Calculated properties

Crystal	Symmetry	Method	Result
trigonal Mo2Ta3W4	P-3m1, No. 164	DFT-r2SCAN	tantalum 5d density of states at the Fermi energy per eV per tantalum atom 0.33; tungsten 5d density of states at the Fermi energy per eV per tungsten atom 0.30; molybdenum 4d density of states at the Fermi energy per eV per molybdenum atom 0.30
Sr2Ni12Ge7	P-6	DFT-r2SCAN	strontium 4d density of states at the Fermi energy per eV per strontium atom 0.52; nickel 3d density of states at the Fermi energy per eV per nickel atom 0.66; germanium 4s density of states at the Fermi energy per eV per germanium atom 0.062; germanium 4p density of states at the Fermi energy per eV per germanium atom 0.41
Ca3NiPd2Pt6	R-3m	DFT-r2SCAN	calcium 3d density of states at the Fermi energy per eV per calcium atom 0.10; nickel 3d density of states at the Fermi energy per eV per nickel atom 0.96; palladium 4d density of states at the Fermi energy per eV per palladium atom 0.40; platinum 5d density of states at the Fermi energy per eV per platinum atom 0.52
monoclinic NbTe3	P2_1/m, No. 11	r²SCAN+rVV10	niobium 4d density of states at the Fermi energy per eV per niobium atom 0.63; tellurium 5s density of states at the Fermi energy per eV per tellurium atom 0.015; tellurium 5p density of states at the Fermi energy per eV per tellurium atom 0.22
tetragonal CInTi2Zr	P4/mmm, No. 123	DFT-r2SCAN	zirconium 4d density of states at the Fermi energy per eV per zirconium atom 0.51; titanium 3d density of states at the Fermi energy per eV per titanium atom 0.77; indium 5s density of states at the Fermi energy per eV per indium atom 0.003; indium 5p density of states at the Fermi energy per eV per indium atom 0.034; carbon 2p density of states at the Fermi energy per eV per carbon atom 0.040
trigonal Bi6GeZr10	P-31m, No. 162	DFT-r2SCAN	zirconium 4d density of states at the Fermi energy per eV per zirconium atom 0.85; germanium 4s density of states at the Fermi energy per eV per germanium atom 0.012; germanium 4p density of states at the Fermi energy per eV per germanium atom 0.044; bismuth 6s density of states at the Fermi energy per eV per bismuth atom 0.010; bismuth 6p density of states at the Fermi energy per eV per bismuth atom 0.090
orthorhombic Ir5Sc	Cmmm, No. 65	DFT-r2SCAN	scandium 3d density of states at the Fermi energy per eV per scandium atom 0.26; iridium 5d density of states at the Fermi energy per eV per iridium atom 0.86
orthorhombic Sb4SeY5	Immm, No. 71	r²SCAN+rVV10	yttrium 4d density of states at the Fermi energy per eV per yttrium atom 0.35; antimony 5s density of states at the Fermi energy per eV per antimony atom 0.002; antimony 5p density of states at the Fermi energy per eV per antimony atom 0.076; selenium 4p density of states at the Fermi energy per eV per selenium atom 0.035
hexagonal Au4LaPd	P-6m2, No. 187	DFT-r2SCAN	lanthanum 5d density of states at the Fermi energy per eV per lanthanum atom 0.84; lanthanum 4f density of states at the Fermi energy per eV per lanthanum atom 0.079; palladium 4d density of states at the Fermi energy per eV per palladium atom 0.20; gold 5d density of states at the Fermi energy per eV per gold atom 0.11
tetragonal Al9MgPt2	I4_1/amd, No. 141	DFT-r2SCAN	platinum 5d density of states at the Fermi energy per eV per platinum atom 0.13; aluminum 3p density of states at the Fermi energy per eV per aluminum atom 0.17
hexagonal Al5Y	P6_322, No. 182	DFT-r2SCAN	yttrium 4d density of states at the Fermi energy per eV per yttrium atom 0.67; aluminum 3p density of states at the Fermi energy per eV per aluminum atom 0.21
orthorhombic Ca3Cu6Ga5	Immm, No. 71	DFT-r2SCAN	calcium 3d density of states at the Fermi energy per eV per calcium atom 0.32; copper 3d density of states at the Fermi energy per eV per copper atom 0.11; gallium 4s density of states at the Fermi energy per eV per gallium atom 0.053; gallium 4p density of states at the Fermi energy per eV per gallium atom 0.52